We ran WC on CuAgNi2 (space group Fm-3m) and found that its mean magnitude of the group velocity on the Fermi surface is 1.961 10⁵ m/s and its largest local magnetic moment (spin contribution) is 0.149 μB.
When InAu7O4 (space group C2/m) (+3% biaxial strain in the (100) plane, other dimensions held) is calculated with TPSS, the E_strained − E_unstrained is 13.14 meV atom⁻¹ and the average in-plane stress (tensile positive) is 3.650 GPa.
We ran DFT (PBEsol) on CdZnSe2 (space group P3m1) and found that its cell volume per atom is 25.3 Å^3/atom.
When Ta2Ti2Si3Ge (space group Pmm2) (biaxial ε∥ = +2.4%, (001) plane) is calculated with MACE-MPA-0 (machine-learned potential), the cell volume per atom is 16.2 Å^3/atom.
When Ge4SSe3 (space group P4/mmm) is calculated with r2SCAN meta-GGA, the cell volume per atom is 21.5 Å^3/atom.
Measurements on Sn3N4 (γ, spinel, Fd-3m) find a shear modulus of 64 GPa (nanoindentation). When Sn3N4 (tritin tetranitride) (space group I-43d) is calculated with DFT (PBEsol), the G_Hill is 40.10 GPa, the VRH Young's modulus is 102.4 GPa and the E − E(P63/m) is 7.53 meV atom⁻¹.
When NbBiCa2O6 (space group P4/mmm) is calculated with DFT (PBE), the mass density is 5.231 g/cc, the mean NN distance is 2.229 Å, the lattice parameter a is 4.245 Å, the unit cell dimension c is 8.421 Å and the average distance from the Ca site to its 12 nearest neighbors is 2.995 Å.
We ran DFT (PBE) on B2 CoAl (space group Pm-3m) and found that its density of electronic states g(E) within roughly 0.2 eV on either side of the Fermi level is 0.415 states/eV per atom and its mean magnitude of the group velocity on the Fermi surface is 3.176 10⁵ m/s.